Calculated properties

| Compound | Space group | Method | Result | expt. |
|---|---|---|---|---|
| matlockite-type strontium chlorofluoride | P4/nmm | r²SCAN+D4 | enthalpy of formation -3.7 eV/atom | - |
| NiSO4 | Cmcm | rev-vdW-DF2 | site-resolved spin magnetic moment of Ni 1.57 μB | ordered moment = 2.1 μB (CrVO4 type, for Ni, neutron diffraction) |